Simulation summary

Ni-Cu compound NiCu₃ [Fm3̄m] by r2SCAN → average atomic basin volume of nickel from Bader analysis 11.4 Å3, average atomic basin volume of copper from Bader analysis 11.1 Å3
Sr₄Pd₄Si (strontium palladium silicide) [P4₂/n] by r2SCAN → density of states at the Fermi level 0.45 per eV per atom
Sr3As2O [Pbam] by r2SCAN+rVV10 shifted to the HSE06 gap → index of refraction for a-polarized light (589 nm) 3.08, refractive index at 589 nm for light polarized along b 3.06, nc(589 nm) 2.76
La-Au-In-Ga compound LaAu₂InGa [P4/nmm] by r2SCAN → Bader partial charge averaged over La sites 1.62 e, Bader partial charge averaged over Au sites -1.13 e, Bader partial charge averaged over In sites 0.34 e, Bader partial charge averaged over Ga sites 0.30 e
LaCuSnS3 [Cmcm] by r2SCAN shifted to the HSE06 gap → n∞ 2.94, high-frequency relative permittivity 8.63, real refractive index (589 nm) 3.36, birefringence Δn at long wavelengths 0.262, refractive-index anisotropy at 589 nm 0.406, direct absorption onset at α = 1 μm⁻¹ 2.26 eV
Ba₂FeSnO₆ (barium iron tin oxide) [P4/mmm] by HSE06 → maximum absolute local magnetic moment on Fe (atomic-sphere integration) 3.59 μ_B
Mg₃HgSe₄ (magnesium mercury selenide) [Pmn2₁] by r2SCAN+rVV10 → average electron effective mass 0.22 m_e
BaPuS₃ (barium plutonium sulfide) [Pnma] by r2SCAN+rVV10 → hole effective mass along a 1.2 m_e, c-axis hole effective mass 1.7 m_e, hole effective mass along the b axis 4.2 m_e
RbNpI4 [P-1] by HSE06 → calculated min. direct gap 2.78 eV
MnGa2AsO8 [Cmmm] by r2SCAN+U → volume 9.7 Å3/atom
Pr-Pd-In compound Pr₂Pd₂In [P4/mbm] by r2SCAN → imaginary part of the dielectric constant due to interband transitions at 3 eV 13, imaginary part of the dielectric constant due to interband transitions at 5 eV 6.1
Sc3WC3 [Cmcm] by r2SCAN → volume 14.1 Å3/atom
Cr₃AlC₂ (chromium aluminum carbide) [P6₃/mmc] by r2SCAN → ε1 at 633 nm 2.8, dielectric loss factor ε″ at 633 nm wavelength 16
Mg-Pd-Au-In compound Mg₅Pd₂AuIn₂ [P4/mbm] by r2SCAN → spectral reflectance R(λ) at 450 nm 76 %, spectral reflectance R(λ) at 550 nm 83 %, spectral reflectance R(λ) at 633 nm 84 %, spectral reflectance R(λ) at 650 nm 84 %
SrCaZrTiO6 [F-43m] by r2SCAN shifted to the HSE06 gap → direct absorption onset at α = 10 μm⁻¹ 4.74 eV, α_dir(589 nm) 0.00 per μm, ideal solar cell efficiency for a 0.5 μm thick absorber with direct absorption only 0.0 %
Ca-Mg-Ga compound CaMg₄Ga₂ [Cmmm] by r2SCAN → ρλ along the worst axis 15.1 ×10⁻¹⁶ Ω m²